Calculated properties

- KAuBr3(100) slab (space group C2/m, No. 12), d_slab = 10.8 Å: HISS calculated band gap 1.45 eV
- W2Mo13 (space group P-1, No. 2): vdW-DF3-opt2 calculated band gap 0.00 eV
- Au6Cu5 (space group Immm): r2SCAN calculated band gap 0.00 eV
- TiPt3S3TeSe4 (space group Cm, No. 8): EV93 (remark: doubtful: so small a gap may close between the k-points) calculated band gap 0.06 eV
- In4GaP4As (space group Imm2): TM calculated band gap 0.67 eV
- ZrNH (space group F-43m, No. 216): r²SCAN+SOC calculated band gap 2.12 eV
- Co2NiCu3(11-20) slab (space group P3m1, No. 156), d_slab = 4.9 Å: HSE06 calculated band gap 0.00 eV
- K2IrCl2Br4(001) slab (space group C2/m, No. 12), d_slab = 5.8 Å: HSE06 (remark: doubtful) calculated band gap 1.14 eV
- NbPd, (100)-cut slab, around 9 Å in thickness, indices relative to the ordered structure's axes, outermost Nb exchanged for Hf: HSEsol calculated band gap 0.00 eV
- Ag4Al5 (space group P-1, No. 2): HSE06 calculated band gap 0.00 eV
- YNi4Ga2Al (space group R-3m, No. 166): TM calculated band gap 0.00 eV
- Lu4Co2Sn5 (space group C2/m, No. 12): HSEsol calculated band gap 0.00 eV
- MgPdGa(100) slab (space group Pnma, No. 62), d_slab = 8.7 Å: HSE06 calculated band gap 0.00 eV
- SrYCuS3 (space group P21/m), (010) surface, 3.9 Å film: HISS calculated band gap 3.36 eV
- TiAuZn2 (space group F-43m): LDA calculated band gap 0.00 eV
- MgVO3 (space group Cmcm), (110) surface, 14.0 Å film: HSE06 calculated band gap 3.53 eV